Simulation summary

thermal ALD of Cu on Cu(111) from Cu(hfac)2, then H<sub>2</sub>O<sub>2</sub>, doses: 10 Pa for 2 s then 100 Pa for 10 s, with 5 s purges, hfac: hexafluoroacetylacetonate by a mean-field microkinetic model on r2SCAN+rVV10//rev-vdW-DF2 (worse than guessing on published processes) (remark: this model missed its lab check; the precursor already loosens a ligand as it lands; the model has no sink for the precursor's carbon, so any that stays limits growth; saturation is unsure, as dense layers rebuild the surface; no growth of Cu, with solid C favoured; that may be false, as this functional puts deposition too far uphill) -> net growth per cycle of copper at a deposition temperature of 100 °C 0.00 atoms/nm², net growth per cycle of copper at a deposition temperature of 200 °C 0.011 atoms/nm²